DFT results

Within PBEsol on rescaled r2SCAN geometries (VASP), Tl_Si at the (4,4) quadruple Shockley stacking fault (4SSF) on (0001) in hexagonal SiC in P6_3mc, hexagonal (polytype 4H, Zhdanov indices listed towards the silicon face, defect charge -1, with respect to its bulk h site on whichever side of the polar fault is lower in energy) (remark: not checked against measurements; uncertain by about 0.01 eV from the potential step across the fault) is found to have a site energy E_site in hexagonal (ABA) stacking at a distance of 0.9 Å from the central plane of the fault in the anion-face direction of 0.115 eV and an E_seg (cubic stacking, 1.6 Å from the fault midplane toward the cation face) of 0.214 eV.

Within HSE06 on r2SCAN geometries (VASP), the Sb-on-Ge substitutional defect at the (0001)-plane I3 (T2) SF in hexagonal Ge in P6_3/mmc, hexagonal (charge state +1, relative to its bulk site) (remark: not checked against measurements) is found to have a segregation energy in a hexagonally stacked layer 1.2 Å from the fault centre of 0.007 eV and a segregation energy in a cubic-stacked layer 2.1 Å from the fault centre of 0.030 eV.

Within r2SCAN (VASP), Cu_i at the (111) ESF in cubic GaAs in F-43m, cubic (charge q = +1, vs. its ground-state bulk site on the polar fault's lower-energy side) (remark: not checked against measurements; uncertain by about 0.005 eV from the potential step across the fault) is found to have a site energy at 0.1 Å from the fault center toward the cation face, next to 3 As and 3 Ga of -0.025 eV, a defect site energy at a distance of 0.4 Å from the central plane of the fault in the anion-face direction (coordination: 4 Ga) of 0.187 eV, a site energy E_site for a position adjacent to 4 As and offset 0.4 Å from the middle of the fault toward the cation-polar face of -0.032 eV, a site energy at 1.4 Å from the fault center toward the cation face, next to 3 As and 3 Ga of -0.025 eV, a site energy at 1.8 Å from the fault center toward the anion face, next to 3 As and 3 Ga of -0.051 eV and a site energy at 3.3 Å from the fault center toward the anion face, next to 3 As and 3 Ga of 0.002 eV.

Zr on Si's site at the extrinsic stacking fault on (111) in Si in Fd-3m (charge 0, relative to its site in the bulk) was studied in r2SCAN (VASP) (remark: not checked against measurements; a lower structure may be missing), where its segregation energy in a cubic-stacked layer 1.2 Å from the fault centre equals -0.521 eV, its segregation energy in a hexagonally stacked layer 2.0 Å from the fault centre equals 0.069 eV, its segregation energy in a hexagonally stacked layer 4.3 Å from the fault centre equals 0.055 eV, its segregation energy in a cubic-stacked layer 5.1 Å from the fault centre equals -0.516 eV and its segregation energy in a cubic-stacked layer 13.8 Å from the fault centre equals 0.001 eV.